First-principles data

CsRbWS$_{4}$ (space group P2$_{1}$/m) by r²SCAN+rVV10 → square root of the per-axis mean-square displacement (MSD) of Cs at 298 K 0.171 Å, square root of the per-axis mean-square displacement (MSD) of Rb at 298 K 0.166 Å, square root of the per-axis mean-square displacement (MSD) of W at 298 K 0.134 Å, square root of the per-axis mean-square displacement (MSD) of S at 298 K 0.169 Å
SnB5O7F3 (space group Cmc21) by r2SCAN meta-GGA (remark: signs depend on the cell's orientation) → d31 coefficient for second-harmonic generation -2.25 pm/V, d33 coefficient for second-harmonic generation 0.75 pm/V, d32 coefficient for second-harmonic generation 0.69 pm/V